Simulation summary

Rb2Na2TiTe4 (space group C222); HSE06 (remark: without LO-TO splitting); highest zone-center phonon frequency 290 cm⁻¹
PbCdSnSe3 (space group P3m1), in the PbCdSnS3 lattice; r2SCAN (remark: without LO-TO splitting); highest zone-center phonon frequency 185 cm⁻¹
Ga4AlP2As3 (space group R3m), biaxially strained by +3% in the (0001) plane; HSE06 (remark: without LO-TO splitting); highest zone-center phonon frequency 402 cm⁻¹
LiScAuGa (space group F-43m); PET-MAD-S 1.6 (machine-learned potential) (remark: without LO-TO splitting); highest zone-center phonon frequency 341 cm⁻¹
NiCu3Ag2 (space group P-3m1), [0001] axis strained uniaxially by -1%; EAM (force field) (remark: without LO-TO splitting); highest zone-center phonon frequency 265 cm⁻¹
AgHg2AlTe4 (space group I-42m); HSE06 (remark: without LO-TO splitting); highest zone-center phonon frequency 300 cm⁻¹
delta′-Ti2N (space group I41/amd), -1% biaxial strain in the (001) plane; r2SCAN (remark: without LO-TO splitting); highest zone-center phonon frequency 648 cm⁻¹
LuWO4 (space group P2/c), biaxially strained by +2.4% in the (010) plane; r2SCAN (remark: without LO-TO splitting); highest zone-center phonon frequency 813 cm⁻¹
Y3Ru2In (space group P4/mmm), +2% biaxial strain in (110), no Poisson relaxation; PBEsol (remark: without LO-TO splitting); highest zone-center phonon frequency 209 cm⁻¹
Pb4Se2STe (space group Cm), [001] axis strained uniaxially by +1%; PET-MAD-S 1.6 (machine-learned potential) (remark: without LO-TO splitting); highest zone-center phonon frequency 169 cm⁻¹
ε-Bi2O3, +3% biaxial strain in (100), no Poisson relaxation; r2SCAN (remark: without LO-TO splitting); highest zone-center phonon frequency 604 cm⁻¹
InGa3Te2Se2 (space group R3m), biaxially strained by +1% in the (0001) plane; rVV10 (remark: without LO-TO splitting); highest zone-center phonon frequency 261 cm⁻¹
BaAgSn3 (space group I4mm), in the BaCuSn3 lattice; PET-OMat-S (machine-learned potential) (remark: without LO-TO splitting); highest zone-center phonon frequency 183 cm⁻¹
VClBr3 (space group Pmn21), at a pressure of 1 GPa; r2SCAN+D3(BJ) (remark: without LO-TO splitting); highest zone-center phonon frequency 472 cm⁻¹
RbInO2 (space group R3m); PBEsol (remark: without LO-TO splitting); highest zone-center phonon frequency 462 cm⁻¹
Cs2KMoBrF5 (space group I4mm), +1.5% biaxial strain in the (001) plane; HSE06 (remark: without LO-TO splitting); highest zone-center phonon frequency 477 cm⁻¹